a single Ir adatom at a close-packed step of V(110) was studied in RPBE (remark: the same calculation in r2SCAN+rVV10 missed its lab check on barriers), where its diffusion barrier for hopping along the lower step edge equals 0.471 eV, its interlayer hopping barrier E_a, upper step edge → lower terrace equals 1.663 eV and its step-edge exchange barrier for downward transport, referenced to the adatom at the upper edge equals 0.397 eV.